Computed values

According to PBE+U, NiO8SiTiZn3 in No. 160 (remark: doubtful: it includes the strain energy of another functional's geometry) has an energy relative to the composition-weighted average of Ni4TiSiO8 and Zn4TiSiO8 in their F-43m forms of 0.244 meV per atom.